Mo in No. 229, free-standing (100) nanofilm (thickness 1.1 nm), 7 atomic planes, ordered array of 10.1 H adatoms per nm² on the upper surface, at 300 K, current flow in the [011] direction; DFT (r2SCAN) (remark: not checked against measurements; for the clean film: magnetic here, unlike the bulk, perhaps spuriously; for the clean film: functionals differ widely on its moments); G_bal/G_bal,clean along the same crystal direction: 0.951